Formula	Symmetry	Functional	V/N [Å³ per atom]
Ga3Al3P2As4	P3m1	GFN1-xTB (tight binding)	22.4